First-principles data

compound, space group, system, method, remark, top zone-centre optical mode [cm-1]
monoclinic Mg4STe3, Cm, "+2% biaxial strain in the (001) plane, other dimensions held", DFT-r2SCAN, without LO-TO splitting, 304
InAl3Sb4, Pmm2, -, r2SCAN+D4, without LO-TO splitting, 334
orthorhombic Pd5Ti, Cmmm, -, MACE-MPA-0 (machine-learned potential), without LO-TO splitting, 203
TaTiGeSi3, C2, -, DFT-PBEsol, without LO-TO splitting, 403